Simulation summary

Q: What does HSE06 give for RuCoCuAl (space group P4mm) (remark: doubtful: the run may have ended in a false, metastable or unconverged electronic or spin state)?
A: The magnetization M is 0.64 μB per atom.

Q: What does PET-MAD-S 1.6 (machine-learned potential) give for Hf₄BC₃ (space group Pm3̄m) (+0.8% axial strain in the [111] direction)?
A: The average volume per atom is 12.9 Å³/atom.

Q: What does HSE06+D3(BJ) give for C₁₃H₁₂N₂O₂ (space group P1̄) (external pressure of 1 GPa) (remark: doubtful: the cell isn't fully relaxed)?
A: The calculated direct gap E_g,dir is 3.641 eV.

Task: estimate the r²SCAN result for YbYO₄ (space group Cm).
Answer: average volume per atom 12.4 Å³/atom

Task: estimate the PBEsol result for Mo₂VSi₂ (space group P4/mbm) ((001) plane strained biaxially by +2.4%, remaining dimensions unchanged).
Answer: mean density of states in a window of roughly ±0.2 eV centred on E_F 0.891 states/eV per atom, elastic strain energy 22.73 meV atom⁻¹ and average in-plane stress (tensile positive) 10.58 GPa

Q: What does PBEsol give for Cu₃Pt₂Ni (space group P3m1)?
A: The formation enthalpy is -0.02 eV per atom.

Task: estimate the MACE-MPA-0 (machine-learned potential) result for V₃Co₄Ge₂Si₂ (space group Immm).
Answer: modulus of rigidity (Hill average) 73.35 GPa, E_Hill 193.4 GPa, Poisson's ratio (Hill) 0.319, polycrystalline longitudinal sound velocity 6.239 km s⁻¹, polycrystalline transverse sound velocity 3.220 km s⁻¹ and Debye temperature derived from elastic moduli 461.4 K

Q: What does rVV10 give for LiTiRhPb (space group F4̄3m) (remark: doubtful)?
A: The direction-averaged hole mass m_h (harmonic mean) is 0.994 mₑ.

Task: estimate the r²SCAN result for ScBiO₄ (space group Cmmm) (+1% (010) biaxial strain).
Answer: median photon energy of the optical transitions 6.282 eV, elastic strain energy 3.348 meV atom⁻¹ and average in-plane stress (tensile positive) 4.424 GPa

Q: What does PET-OMat-S (machine-learned potential) give for CrRh₂Pb (space group I4/mmm) (+1% (001) biaxial strain)?
A: The elastic strain energy is 1.199 meV atom⁻¹ and the average in-plane stress (tensile positive) is 1.153 GPa.

Task: estimate the PBEsol result for Li₆PS₅Cl (space group F4̄3m).
Answer: formation enthalpy -1.10 eV per atom

Q: What does r2SCAN-L give for SrNiRuGe₂ (space group I4̄m2) (-1.6% (100) biaxial strain)?
A: The average volume per atom is 18.3 Å³/atom.